Within PBEsol, Sc3Mn2P3 [P4/nmm] is found to have a ρ of 4.58 g cm⁻³ and an electronic DOS g(EF) of 0.63 per eV per atom.
Ge₂TeS [R3m] was studied in PBE, where its ρ equals 5.15 g cm⁻³, its signed distance to the hull of all other phases (positive above) equals 55 meV/atom and its atomization energy per atom equals 3.36 eV/atom.
SrIr₂GeAs [P4/nmm] was studied in r2SCAN, where its ρ equals 10.54 g cm⁻³, its signed distance to the hull of all other phases (positive above) equals 38 meV/atom, its atomization energy per atom equals 5.23 eV/atom and its electronic DOS g(EF) equals 0.36 per eV per atom.
Within r2SCAN, LiMgSbO₄ [C2/m] is found to have a ρ of 4.66 g cm⁻³ and an atomization energy per atom of 4.55 eV/atom.
KTl₂AuO₂ [Pnnm] was studied in rev-vdW-DF2, where its ρ equals 8.05 g cm⁻³ and its signed distance to the hull of all other phases (positive above) equals 68 meV/atom.
Within r2SCAN, MgHfN₂ [R3̄m] is found to have a ρ of 8.57 g cm⁻³ and a signed distance to the hull of all other phases (positive above) of 14 meV/atom.
Within r2SCAN+rVV10, TlAgCd₂Se₄ [Cm] is found to have a ρ of 6.21 g cm⁻³, a signed distance to the hull of all other phases (positive above) of 32 meV/atom and an atomization energy per atom of 2.82 eV/atom.
antimony arsenide (SbAs) [R3m] was studied in r2SCAN, where its ρ equals 6.11 g cm⁻³, its atomization energy per atom equals 2.71 eV/atom and its electronic DOS g(EF) equals 0.10 per eV per atom. In the lab, SbAs (hexagonal, R-3m) shows a density of 6 g/cm³ (298 K).
Within r2SCAN, TaReSi [Ima2] is found to have a ρ of 14.71 g cm⁻³, a signed distance to the hull of all other phases (positive above) of -38 meV/atom, an atomization energy per atom of 7.27 eV/atom and an electronic DOS g(EF) of 0.27 per eV per atom.
MnSnF₆ [R3̄] was studied in r2SCAN+U, where its ρ equals 4.13 g cm⁻³ and its signed distance to the hull of all other phases (positive above) equals -93 meV/atom. Experiment gives it a density of 3.99 g/cm³ (LiSbF6 type, from X-ray cell).
MnNi₆BeTe [Amm2] was studied in r2SCAN+rVV10, where its ρ equals 7.95 g cm⁻³, its signed distance to the hull of all other phases (positive above) equals 61 meV/atom, its atomization energy per atom equals 4.55 eV/atom and its electronic DOS g(EF) equals 0.59 per eV per atom.
Within r2SCAN+U, Li3Cr2TiO6 [C2/m] is found to have a ρ of 4.15 g cm⁻³ and a signed distance to the hull of all other phases (positive above) of 26 meV/atom.
Within r2SCAN+rVV10, Rb₂MnBr₅ [P4/mmm] is found to have a ρ of 3.77 g cm⁻³, a signed distance to the hull of all other phases (positive above) of 22 meV/atom and an atomization energy per atom of 3.06 eV/atom.
CsMgBi [P4/nmm] was studied in r2SCAN, where its ρ equals 5.24 g cm⁻³, its signed distance to the hull of all other phases (positive above) equals -125 meV/atom and its atomization energy per atom equals 2.19 eV/atom.
KZnBi [P6₃/mmc] was studied in r2SCAN+rVV10, where its ρ equals 5.32 g cm⁻³, its signed distance to the hull of all other phases (positive above) equals -29 meV/atom, its atomization energy per atom equals 2.08 eV/atom and its electronic DOS g(EF) equals 0.01 per eV per atom.
Within r2SCAN, LuRh₃B₂ [P6/mmm] is found to have a ρ of 10.87 g cm⁻³, a signed distance to the hull of all other phases (positive above) of 2 meV/atom, an atomization energy per atom of 6.27 eV/atom and an electronic DOS g(EF) of 0.36 per eV per atom.
ferric fluoride (FeF₃) [C2] was studied in r2SCAN+U, where its ρ equals 3.75 g cm⁻³ and its signed distance to the hull of all other phases (positive above) equals 127 meV/atom. Experiment gives FeF3 (D0_12, R-3c) a density of 3.52 g/cm³.
Nb₄O₅ [I4/mmm] was studied in r2SCAN, where its ρ equals 6.25 g cm⁻³, its signed distance to the hull of all other phases (positive above) equals 479 meV/atom, its atomization energy per atom equals 6.38 eV/atom and its electronic DOS g(EF) equals 1.26 per eV per atom.
scheelite-type silver(I) periodate was studied in r2SCAN, where its ρ equals 5.82 g cm⁻³, its signed distance to the hull of all other phases (positive above) equals 147 meV/atom and its atomization energy per atom equals 2.71 eV/atom. As measured, it has a density of 5.57 g/cm³.
Cd₄ZnFe₂O₇ [C2/m] was studied in r2SCAN+U, where its ρ equals 7.40 g cm⁻³ and its signed distance to the hull of all other phases (positive above) equals 82 meV/atom.
Within r2SCAN, Fe₅CoB₂ [I4/mcm] is found to have a ρ of 7.42 g cm⁻³, a signed distance to the hull of all other phases (positive above) of 140 meV/atom, an atomization energy per atom of 5.15 eV/atom and an electronic DOS g(EF) of 0.48 per eV per atom.
GdRh2Pb [Fm-3m] was studied in r2SCAN, where its ρ equals 12.43 g cm⁻³, its signed distance to the hull of all other phases (positive above) equals 29 meV/atom, its atomization energy per atom equals 4.98 eV/atom and its electronic DOS g(EF) equals 0.48 per eV per atom.
SrBe₂TiO₅ [R3m] was studied in r2SCAN, where its ρ equals 4.22 g cm⁻³, its signed distance to the hull of all other phases (positive above) equals 129 meV/atom and its atomization energy per atom equals 6.26 eV/atom.
CsNiTe [Pnma] was studied in r2SCAN, where its ρ equals 5.20 g cm⁻³ and its atomization energy per atom equals 3.16 eV/atom.
BAsO3 [R3] was studied in r2SCAN, where its ρ equals 1.59 g cm⁻³.
Within r2SCAN+rVV10, NaTlS [R3̄m] is found to have a ρ of 5.32 g cm⁻³ and an atomization energy per atom of 3.00 eV/atom.
beryllium silicon nitride (BeSiN₂) [P2₁/m] was studied in PBE, where its ρ equals 3.09 g cm⁻³ and its atomization energy per atom equals 5.50 eV/atom. Measurements on BeSiN2 (wurtzite, P63mc) find a density of 3.24 g/cm³ (calculated from lattice parameters, X-ray).
Within r2SCAN+rVV10, CdI2-type manganese(IV) oxide is found to have a ρ of 4.64 g cm⁻³, a signed distance to the hull of all other phases (positive above) of 91 meV/atom and an atomization energy per atom of 5.04 eV/atom. In experiments on MnO2 (phase not stated), the cohesive energy is 1299.1 kJ/mol (298.15 K, atomisation enthalpy at 298 K). In experiments on MnO2 (pyrolusite, P42/mnm), the density is 5.026 g/cm³ (given as specific gravity).
Pd2AuHg [Fm-3m] was studied in PBE, where its ρ equals 14.64 g cm⁻³, its signed distance to the hull of all other phases (positive above) equals -29 meV/atom, its atomization energy per atom equals 2.83 eV/atom and its electronic DOS g(EF) equals 0.33 per eV per atom.
Zr₄Tc [I4/m] was studied in PBE, where its ρ equals 7.30 g cm⁻³, its signed distance to the hull of all other phases (positive above) equals -44 meV/atom, its atomization energy per atom equals 6.53 eV/atom and its electronic DOS g(EF) equals 1.04 per eV per atom.
Within r2SCAN+rVV10, Mn₂FeSbO₆ [R3] is found to have a ρ of 5.73 g cm⁻³, a signed distance to the hull of all other phases (positive above) of 22 meV/atom and an atomization energy per atom of 5.01 eV/atom. Experimentally, Mn2FeSbO6 (ilmenite type, R-3) has a density of 5.63 g/cm³.
Ta₂Cr₃Fe [P6₃/mmc] was studied in r2SCAN, where its ρ equals 11.69 g cm⁻³, its signed distance to the hull of all other phases (positive above) equals 72 meV/atom, its atomization energy per atom equals 5.13 eV/atom and its electronic DOS g(EF) equals 0.79 per eV per atom.